Simulation summary

r2SCAN meta-GGA gives InGaAs2 in R-3m (+1.5% biaxial strain in the (11-20) plane) a density of electronic states g(E) within roughly 0.2 eV on either side of the Fermi level of 0.534 states/eV per atom, a mean Fermi speed of 7.428 10⁵ m/s, a strain energy of 3.174 meV atom⁻¹ and an average in-plane normal stress (+ tensile, − compressive) of 1.657 GPa.
HSE06 hybrid DFT predicts that Ti4GaC2Se in P-6m2 has a density of electronic states g(E) within roughly 0.2 eV on either side of the Fermi level of 0.190 states/eV per atom.
r2SCAN meta-GGA predicts that IrGe in P21/c (with the lattice vectors of IrSi) has a density of electronic states g(E) within roughly 0.2 eV on either side of the Fermi level of 0.110 states/eV per atom.
DFT-LDA predicts that V6GePb in Pm-3 (pressurized to 6 GPa) has a density of electronic states g(E) within roughly 0.2 eV on either side of the Fermi level of 1.536 states/eV per atom.
r2SCAN-L gives Mo3B4 in Immm (with the lattice vectors of Cr3B4) a density of electronic states g(E) within roughly 0.2 eV on either side of the Fermi level of 0.339 states/eV per atom.
GGA-PBEsol predicts that TaNbPd3 in P4mm has a density of electronic states g(E) within roughly 0.2 eV on either side of the Fermi level of 0.692 states/eV per atom.
HSE06 hybrid DFT predicts that ordered InP0.2Sb0.8 in Cmmm has a density of electronic states g(E) within roughly 0.2 eV on either side of the Fermi level of 0.366 states/eV per atom.
GAM gives ordered LaAu2ZnAl0.5Ga0.5 in C222 (+3.6% shear deformation between [100] and [010]) (remark: doubtful: the k-mesh, or the interpolation on it, may be too coarse) a density of electronic states g(E) within roughly 0.2 eV on either side of the Fermi level of 0.717 states/eV per atom.
DFT-LDA gives SnSi4C3Ge2 in Imm2 a density of electronic states g(E) within roughly 0.2 eV on either side of the Fermi level of 0.168 states/eV per atom.
r2SCAN meta-GGA gives Mg3LiCu2 in P4/mmm a density of electronic states g(E) within roughly 0.2 eV on either side of the Fermi level of 0.329 states/eV per atom.
GGA-PBEsol predicts that Hf2RhZn3 in P4mm has a density of electronic states g(E) within roughly 0.2 eV on either side of the Fermi level of 0.666 states/eV per atom.
optB88-vdW predicts that Sn4SiGe3 in R3m (+0.75% uniaxial strain along [0001]) has a density of electronic states g(E) within roughly 0.2 eV on either side of the Fermi level of 0.111 states/eV per atom.
GFN1-xTB (tight binding) gives InB3N3P in Amm2 (pressurized to 4 GPa) (remark: doubtful: it relaxed to a cell whose proportions differ from the given one's by over 8%) a density of electronic states g(E) within roughly 0.2 eV on either side of the Fermi level of 0.308 states/eV per atom.
TASK gives Zn7Cu in Fmmm (remark: doubtful: the k-mesh, or the interpolation on it, may be too coarse) a density of electronic states g(E) within roughly 0.2 eV on either side of the Fermi level of 0.269 states/eV per atom.
r2SCAN+SOC predicts that Pt2Ni3Al5 in C2/m (biaxially strained by -1.5% in the (001) plane) has a density of electronic states g(E) within roughly 0.2 eV on either side of the Fermi level of 0.374 states/eV per atom.
r2SCAN+D4 gives Ga3AlN3As in Pm a density of electronic states g(E) within roughly 0.2 eV on either side of the Fermi level of 0.039 states/eV per atom.